First-principles data

crystal; case; functional; result
gaseous Zr2(C6H18N4Si)2(NMe2)4 (C6H18N4Si has SMILES CN(C)[Si]([N-2])(N(C)C)N(C)C); from the crystal with space group C2/c, 2 formula units per primitive cell; rev-vdW-DF2; "dipole moment 0.00 D; lowest harmonic wavenumber 13 cm-1; mean Zr-N bond length 2.192 Å; mean bridged Zr-Zr distance 3.197 Å"
gaseous P(NMe2); -; PBE0-D3(BJ); "dipole moment 2.87 D; HOMO energy -5.14 eV; calculated HOMO-LUMO gap 3.15 eV; zero-point energy 217.1 kJ/mol; standard entropy at 298 K 299 J/(mol K); harmonic wavenumber of the strongest infrared band 3020 cm-1"
gaseous ZnEt(nBu); name: butyl(ethyl)zinc; ωB97M-V without VV10//ωB97X-D3(BJ); dipole moment 0.24 D
gaseous Ge(vinyl)2; name: divinylgermanium; ωB97M-V without VV10//ωB97X-D3(BJ); dipole moment 0.79 D
gaseous Ga(OEt); -; PBE0-D3(BJ); "dipole moment 0.75 D; HOMO energy -7.10 eV; calculated HOMO-LUMO gap 6.11 eV; zero-point energy 181.5 kJ/mol; standard entropy at 298 K 323 J/(mol K); harmonic wavenumber of the strongest infrared band 1186 cm-1"
gaseous Ni(CO)2(thf); name: dicarbonyl(tetrahydrofuran)nickel; ωB97M-V without VV10//ωB97X-D3(BJ); dipole moment 6.35 D
gaseous Zr(C5H4Me)2Cl2; from the crystal with space group Pnma, 4 formula units per primitive cell, hypothetical packing copied from the Hf analogue; rev-vdW-DF2; "dipole moment 3.82 D; mean Zr-Cl bond length 2.433 Å; mean Zr-C bond length 2.530 Å"
gaseous Al2(C7H10F6NO2)2(Me)4 (C7H10F6NO2 has SMILES COCCNCC([O-])(C(F)(F)F)C(F)(F)F); from the crystal with space group P21/c, 2 formula units per primitive cell, hypothetical packing copied from the In analogue; rev-vdW-DF2; "dipole moment 2.56 D; lowest harmonic wavenumber 16 cm-1; mean Al-O bond length 2.001 Å; mean Al-C bond length 1.985 Å; mean Al-N bond length 2.206 Å"